{"formula": "L12 ZrIr3", "sg": "Pm-3m", "xc": "RPBE + Boltzmann transport", "remark": "the same calculation in r2SCAN missed its lab check", "phonon-limited electrical resistivity at 295 K [μΩ cm]": 11.0, "phonon-limited electrical resistivity at 373 K [μΩ cm]": 14.0, "phonon-limited electrical resistivity at 673 K [μΩ cm]": 25.5}
{"formula": "low-density amorphous structure of InGaZnO4 at 5.24 grams per cubic centimetre", "case": "O atom (bonded to 1 In, 1 Ga and 1 Zn; to 2 In, 1 Ga and 1 Zn without the defect; 2.94 Å from the defect) at an O vacancy (charge +2; the missing O was bonded to 2 In and 2 Zn; nearest metals In at 2.0 Å, Zn at 2.2 Å, Zn at 2.3 Å, Ga at 3.4 Å and Ga at 3.8 Å)", "xc": "r2SCAN meta-GGA", "remark": "such values missed their lab check; a learned potential made the glass; includes a lasting rearrangement of the glass; the sign means little, as η is near 1", "¹⁷O NMR quadrupolar coupling parameter C_Q [MHz]": 2.43, "asymmetry ηQ of the quadrupole coupling tensor": 0.98}
{"formula": "an extra Ru atom in fluorosilicate glass (SiOF) with 7% F", "case": "charge +3, Fermi level at mid-gap, mean over cells' lowest sites", "xc": "DD-PBE0 on r²SCAN geometries", "remark": "not checked against measurements; the glass is a bond-switching model", "solution energy referenced to the isolated Ru atom [eV]": 4.13}
{"formula": "OH-terminated α-quartz SiO2(0001) (9.7 geminal OH per nm²) after uptake of 5.6 HCl per nm²", "case": "1.44 nm² cell", "xc": "r²SCAN+rVV10", "modification-induced vacuum level shift, measured against the potential deep inside the slab [eV]": 0.47}
{"formula": "gas-phase reaction La(OSiMe3)3 → La(OSiMe3)2 + OSiMe3", "xc": "a collision-limit estimate on r²SCAN-D4//PBE0-D3(BJ)", "remark": "not checked against measurements", "maximum possible log10 k∞ at 200 °C, k∞ in s⁻¹": -35.8, "maximum possible log10 k∞ at 300 °C, k∞ in s⁻¹": -26.0, "maximum possible log10 k∞ at 400 °C, k∞ in s⁻¹": -19.1}
{"formula": "solid Mg(tmeda)(hfac)2", "case": "molecular crystal, space group C2/c, 2 formula units per primitive cell", "xc": "r²SCAN-D4//rev-vdW-DF2", "remark": "the same calculation in rev-vdW-DF2 missed its lab check on differences between like compounds", "vibrationless sublimation energy Δ_subE at 0 K [kJ/mol]": 115.0, "heat of sublimation at 298 K (approximated as static energy − 2RT) [kJ/mol]": 110.1, "D4 dispersion correction to the static sublimation energy [kJ/mol]": 69.6}
{"formula": "amorphous indium gallium zinc oxide with an atomic ratio of In:Ga:Zn = 2:2:1", "case": "O atom (bonded to 2 In and 1 Ga; 3.95 Å from the defect) at interstitial H (charge +1; as a hydroxyl; nearest metals In at 2.4 Å, In at 2.6 Å, Ga at 2.7 Å, In at 3.1 Å and In at 3.3 Å)", "xc": "r2SCAN meta-GGA", "remark": "such values missed their lab check; a learned potential made the glass; includes a lasting rearrangement of the glass", "¹⁷O NMR quadrupolar coupling parameter C_Q [MHz]": 5.27, "asymmetry ηQ of the quadrupole coupling tensor": 0.30}
{"formula": "α-Ge", "case": "Re_Ge, net spin 1 μB at charge 0 and 0 μB at charge -1", "xc": "HISS", "remark": "this method missed its lab check", "acceptor ionization energy (0/−1) [eV]": 0.33, "trap depth Ec − Et (0/−1) [eV]": 0.74}
{"formula": "step from cyclo[CCHCHCH(O)CHCH]* and O* (initial state) to cyclo[CCCHCH(O)CHCH]* and OH* (final state) on the Ru(10-15) facet", "xc": "harmonic transition-state theory on RPBE//rev-vdW-DF2", "log10 of the forward rate coefficient in s⁻¹ per surface site at 200 °C, for unit coverages of the reactants": -3.6, "log10 of the forward rate coefficient in s⁻¹ per surface site at 300 °C, for unit coverages of the reactants": -0.6, "log10 of the forward rate coefficient in s⁻¹ per surface site at 400 °C, for unit coverages of the reactants": 1.5, "lg(k_rev/s⁻¹) at 300 °C, site-normalised, unit coverages": 2.3}
{"formula": "gaseous CClI2⁺", "case": "singlet, cation of: chlorodiiodomethyl radical", "xc": "ωB97X-D3(BJ)", "C partial atomic charge (Hirshfeld) [e]": 0.01, "Cl partial atomic charge (Hirshfeld) [e]": 0.23, "net charge on each I atom from Hirshfeld population analysis [e]": 0.38}
{"formula": "cubic BP", "case": "O_i, neutral, 1e20 defects/cm³", "xc": "HSE06 (partly with r²SCAN force constants) + T-matrix and Boltzmann transport", "remark": "the same calculation in r2SCAN missed its lab check; from a small supercell, whose images affect the defect strongly", "LTC at 300 K with the defect modelled as massless and altering only the interatomic force constants [W/(m·K)]": 337}
{"formula": "monoclinic HfO2", "sg": "P2_1/c", "case": "Au_Hf, net spin 1 μB at charge -2 and 0 μB at charge -3", "xc": "HISS + one-dimensional multiphonon theory with HSE06 coupling", "remark": "it has rearranged away from the named sites; the carrier changes its orbital on the way; one vibration describes it poorly; the host also self-traps holes; from an extrapolated curve; near or past the s-wave limit, so it only shows fast capture; depends on where the coupling is taken; such values missed their lab check badly, and real capture can be far faster", "direct MPE hole capture cross section at 300 K (initial charge -3) [cm²]": 3.5e-16}
{"formula": "Si(100)-(2×1), with one Cl on each dimer atom", "case": "etch step (*Si)SiCl3 + Cl2(g) → *SiCl + SiCl4(g) (Cl2 breaking the last Si-Si back bond; once the site has reacted with 2 Cl2), 1.18 nm² cell", "xc": "r²SCAN+rVV10", "remark": "not checked against measurements; includes the strain of a crowded layer", "reaction energy ΔE = E(separated products) − E(separated reactants) [eV]": -4.52}
{"formula": "*CH2CH2CCCHCHC + *O → *CHCH2CCCHCHC + *OH on Ir(211)", "xc": "harmonic transition-state theory on rev-vdW-DF2", "remark": "this method missed its lab check on barriers", "log10 of the forward rate coefficient in s⁻¹ per surface site at 200 °C, for unit coverages of the reactants": -0.5, "log10 of the forward rate coefficient in s⁻¹ per surface site at 300 °C, for unit coverages of the reactants": 1.9, "log10 of the forward rate coefficient in s⁻¹ per surface site at 400 °C, for unit coverages of the reactants": 3.6, "lg(k_rev/s⁻¹) at 300 °C, site-normalised, unit coverages": 1.4}
{"formula": "gaseous POBr⁺", "case": "doublet, cation of: bromooxophosphorus", "xc": "ωB97X-D3(BJ)", "P–O separation [Å]": 1.446, "P–Br separation [Å]": 2.108, "Br–P–O valence angle [°]": 125}
{"formula": "(0001)-oriented wurtzite-phase ZnO, surface-hydroxylated to 5.6 bridging OH groups/nm²", "case": "surface Zn atom (bonded to 3 O, and to F of the adsorbate; 1.5 Å below the adsorbate-free surface's top heavy atom) beside the adsorbed product of the step O-H* + WF6 → O-WF5* + HF, coverage 0.92 per nm²", "xc": "HSE06 ΔSCF on r²SCAN+rVV10 geometries", "remark": "its lab check passed, but had no case like this; the slab has an unscreened polarization field; the slab's own field lowers the top's lines by roughly 0.2 eV against the substrate's; its calibration, in a metal, may not carry over; the product may have lower forms", "Zn 2p3/2 core-level binding energy (CLBE, from the surface's pre-adsorption vacuum level, aligned to one measured peak) [eV]": 1024.26}